Calculated properties

Crystal, Symmetry, System, Method, Remark, Result
CrIr4, -, "thin (110)-oriented layer, ≈8-Å-thick layer, film plane {210} in the underlying cubic frame, outermost Ir exchanged for Au", LDA, -, density of states within about 0.2 eV of the Fermi level 1.266 states/eV per atom; spin polarisation near the Fermi level 1.96 %; largest spin moment on one atom 0.862 μB
HfPd14Al, P4/mmm, "neutral C interstitial, 32-atom cell, from the pure elements", MACE-MPA-0 (machine-learned potential), -, defect formation energy 0.33 eV
silver aluminum selenide, #166, "neutral V_Se center, relative to the pure elements, supercell of 28 atoms", MACE-MPA-0+D3(BJ) (machine-learned potential), -, defect formation energy 2.22 eV
Fe6Co5Pt, #164, "Ru_Fe center (next to 8 Co and 6 Fe), substitution level 1/18", r2SCAN-L, doubtful: it includes the strain energy of another functional's geometry, substitution energy 0.69 eV